DFT results

| formula | space group | system | theory | remark | formation energy [eV per atom] | lab value |
|---|---|---|---|---|---|---|
| monoclinic ZrW₃SSe₇ | Cm, #8 | - | r2SCAN+rVV10 | - | -0.7 | - |
| trigonal V₃S₂Te₄ | P3m1, #156 | - | GAM | doubtful: it includes the strain energy of another functional's geometry | -0.1 | - |
| tetragonal intermetallic Ti₃Mo₂Ru₅ | P4/mmm, #123 | - | OFR2 | doubtful: it includes the strain energy of another functional's geometry | -0.4 | - |
| hexagonal molybdenum gallium carbide Mo₃GaC₂ | P6₃/mmc, #194 | - | HSE06 | - | 0.0 | - |
| rhombohedral Au₂TeBr₆ | R3̄, #148 | - | rev-vdW-DF2 | - | -0.4 | - |
| Hf2PtNiGe2 | R3m | - | LDA | - | -0.9 | - |
| monoclinic trimagnesium diarsenide | C2/m, #12 | - | PBEsol | - | -0.6 | Mg3As2 (phase not stated): formation enthalpy = -88.8 kcal/mol, or -0.77 eV/atom (298 K) |
| tetragonal BIT | - | - | MS1 | doubtful: it includes the strain energy of another functional's geometry | -2.1 | - |
| hexagonal Sr₄Li₄AsPBi₂ | P6̄m2, #187 | - | r2SCAN | - | -1.1 | - |
| Ti2InN | R-3m | - | HSE06 | - | -1.1 | - |
| tetragonal niobium tin bismuth antimonide Nb₄Sn₄BiSb₃ | I4mm, #107 | - | r2SCAN | - | -0.1 | - |
| tetragonal manganese iron selenide MnFe₃Se₄ | P4̄2m, #111 | - | AM05 | doubtful: it includes the strain energy of another functional's geometry | -0.2 | - |
| orthorhombic mercury zinc tin antimonide HgZnSn₂Sb₄ | Ama2, #40 | - | PBEsol | - | 0.0 | - |
| MgCa | Pm-3m | - | BLYP | - | -0.1 | - |
| UMn2 | Cmcm | - | LDA | - | -0.1 | - |
| cubic palladium monoselenide | Fm3̄m, #225 | - | LDA | - | -0.2 | - |
| C20H28Cl2O4 | P21/c | - | PBEsol+D3(BJ) | doubtful: it includes the strain energy of another functional's geometry | -0.3 | - |
| PdAg2Sn4 | C2/m | - | PBEsol | - | -0.2 | - |
| ReSn3S2Se6 | P3m1 | - | PET-OMAD-S (machine-learned potential) | doubtful: it includes the strain energy of another functional's geometry | -0.2 | - |
| Cr2GeN | P63/mmc | - | MACE-MPA-0 (machine-learned potential) | - | -0.3 | - |
| monoclinic Cd₂SnSe₃S | Cm, #8 | Cm ordering, 50% unlike pairs | r2SCAN | - | -0.6 | - |
| tetragonal Sr₂SnGeP₄ | I4̄, #82 | - | PBEsol | - | -0.5 | - |
| rhombohedral Hg₇Se₆Te | R3m, #160 | - | PBEsol | - | -0.2 | - |
| monoclinic intermetallic Sc₂Pd₃Au₄ | C2/m, #12 | - | HSE06 | - | -0.8 | - |